InGaZnO4 (amorphous, quench rate = 270 K/ps), O atom (neighbours Ga at 1.87 Å (which has 3 O), In at 2.09 Å (5 O), In at 2.13 Å (6 O); 2.33 Å from the defect) at an O vacancy (charge +1; the missing O was bonded to 2 In and 1 Ga; nearest metals Ga at 1.3 Å, In at 2.3 Å, In at 3.0 Å, Zn at 3.1 Å and Zn at 3.6 Å)
functional: HSE06 on r2SCAN geometries
remark: a learned potential made the glass; it may ionize in a larger cell; this form is never the stable one in HSE06
local s spin magnetization inside the PAW sphere: 0.007 electrons
atomic p spin population (PAW sphere): 0.034 electrons

amorphous In-Zn mixed oxide with a molar In-to-Zn ratio of 1:5, O atom (neighbours Zn at 1.90 Å (which has 3 O), Zn at 1.94 Å (4 O), Zn at 2.00 Å (4 O), In at 2.26 Å (5 O); 2.7 Å from the defect) at an O vacancy holding two H (charge +1; as two H on metals; the missing O was bonded to 4 Zn; nearest metals Zn at 1.8 Å, Zn at 1.9 Å, Zn at 2.3 Å, Zn at 2.4 Å and Zn at 3.1 Å)
functional: HSE06 on r2SCAN geometries
remark: a learned potential made the glass; the structure isn't a minimum in HSE06; this form is never the stable one in HSE06
local s spin magnetization inside the PAW sphere: 0.002 electrons
atomic p spin population (PAW sphere): 0.071 electrons